| Compound | Case | Method | Remark | Result |
|---|---|---|---|---|
| amorphous InGaZnO4 of low density (5.24 g/cm³) | In atom (with a share of the trapped electrons; neighbours O at 2.04, 2.13 and 2.22 Å; nearest metal In at 2.78 Å; 2.87 Å from the defect) at interstitial H (charge -1; as a hydroxyl; nearest metals Zn at 2.3 Å, Zn at 2.6 Å, In at 2.9 Å, In at 3.0 Å and In at 3.3 Å) | r²SCAN | not checked against measurements; a learned potential made the glass; metals trap two of the electrons, and in HSE06 such forms are almost never as stable as charge +1; without the cell's charged background, about 0.2 eV higher per unit of positive charge; with the core hole its sign may differ | initial-state In 1s core-level shift (CLS) from the mean In binding energy in the defect-free film 0.83 eV; In 1s binding energy shift in the initial-state approximation, relative to the same atom without the defect -0.29 eV |
| α-cristobalite SiO2(101) with 4.9 single Si-OH groups per nm² | reaction O-SiMe2(NMe2)* + H2O2 → O-SiMe2(OOH)* + HNMe2 (co-reactant's ligand exchange; following O-H* + SiMe2(NMe2)2 → O-SiMe2(NMe2)* + HNMe2; the grafted Si is bonded to one O of the surface), 1.63 nm² cell | transition-state theory on HSE06-D3(BJ)//r2SCAN+rVV10 | r2SCAN+rVV10 missed its lab check on barriers; a higher saddle may lie on the way; a lower path may exist | log10 of the rate constant in s⁻¹ from the adsorbed state at 100 °C -0.7; log10 of the rate constant in s⁻¹ from the adsorbed state at 200 °C 2.1; log10 of the rate constant in s⁻¹ from the adsorbed state at 300 °C 3.9; log10 of the rate constant in s⁻¹ from the adsorbed state at 400 °C 5.1 |